DFT results

GGA-PBEsol gives ordered Cd₀.₅Mg₀.₅S₀.₅Se₀.₅ (space group P3m1) an E_f of -0.95 eV per atom. PBE+D3(BJ) predicts that ordered In₀.₅Ga₀.₅S (space group R3m) has an E_f of -0.64 eV per atom. PET-OMat-S+D3(BJ) (machine-learned potential) gives BiScSe₂Te (space group R3m) an E_f of -0.87 eV per atom. LAK predicts that Hf₃CN₂ (space group C2/m) (remark: doubtful: it includes the strain energy of another functional's geometry) has an E_f of -1.64 eV per atom. PET-OMat-S (machine-learned potential) gives CGeSi₁₄ (space group P4̄m2) an E_f of 0.07 eV per atom. GGA-PBE predicts that CoNi4Si10 (space group Immm) has an E_f of -0.40 eV per atom. PET-OMAD-S (machine-learned potential) predicts that a freestanding sheet of Sn₂PtS₆ has an E_f of -0.45 eV per atom. WC predicts that AuO₂ (space group Fm3̄m) (remark: doubtful: it includes the strain energy of another functional's geometry) has an E_f of 0.42 eV per atom. r²SCAN predicts that AlB₂ (space group P6/mmm) has an E_f of -0.05 eV per atom. Experimentally, it has a formation enthalpy of -67 kJ/mol (hexagonal). PBE+D3(BJ) predicts that orthorhombic SnSrO₃ (space group Pnma) (remark: doubtful: it includes the strain energy of another functional's geometry) has an E_f of -2.24 eV per atom. GGA-PBE predicts that FeMnLaGe₂ (space group I4̄m2) has an E_f of -0.47 eV per atom. GGA-PBE predicts that NbYO₄ (space group P2₁) has an E_f of -3.11 eV per atom. PET-MAD-S 1.6+D3(BJ) (machine-learned potential) gives ordered Ta₀.₅Nb₀.₅N (space group Imm2) an E_f of -1.40 eV per atom. DFT-LDA predicts that Sb₂Te₂S (space group R3m) (remark: doubtful: it includes the strain energy of another functional's geometry) has an E_f of -0.16 eV per atom. PBE+D3(BJ) gives SnAuLi₂ (space group F4̄3m) an E_f of -0.60 eV per atom. PBE+U gives Mn₃MoSr₄O₁₂ (space group P4/mmm) an E_f of -2.59 eV per atom. GGA-PBEsol predicts that magnetite (Fe₃O₄) has an E_f of -1.34 eV per atom. Experimentally, Fe3O4 (Fd-3m) has a formation enthalpy of -1118 kJ/mol (magnetite, 298 K). SevenNet-l3i5 (machine-learned potential) predicts that W₂Ta₂HfC₅ (space group Imm2) has an E_f of -0.40 eV per atom. PBE+D3(BJ) predicts that SnSSe (space group R3m) has an E_f of -0.21 eV per atom. PBE+U predicts that VAsO4F (space group C2/c) has an E_f of -2.16 eV per atom. PET-OMat-S (machine-learned potential) predicts that Y2Sc3N5 (space group C2/m) has an E_f of -1.85 eV per atom. vdW-DF-cx predicts that Na3LiS4 (space group P-3m1) (remark: doubtful: it includes the strain energy of another functional's geometry) has an E_f of -0.99 eV per atom. GGA-PBE predicts that NaZnHCl2 (space group Pmmm) has an E_f of -0.94 eV per atom. PET-OMAD-S (machine-learned potential) predicts that TaPb₂ScS₆ (space group Fm3̄m) has an E_f of -0.82 eV per atom.